low-density amorphous InGaZnO4 (5.24 g/cm³), O atom (bonded to 1 In and 2 Ga; 3.82 Å from the defect) at interstitial H (charge +1; as a hydroxyl; nearest metals Ga at 2.3 Å, Zn at 2.5 Å, In at 2.6 Å, Ga at 2.8 Å and Zn at 3.4 Å) by DFT (r2SCAN) (remark: not checked against measurements; a learned potential made the glass; includes a lasting rearrangement of the glass; without the cell's charged background, about 0.2 eV higher per unit of positive charge; with the core hole its sign may differ) -> O 1s XPS binding energy shift (initial-state approximation) referenced to the mean of all O sites in the defect-free film 0.44 eV, initial-state O 1s core-level binding energy shift relative to the same atom in the defect-free structure -0.04 eV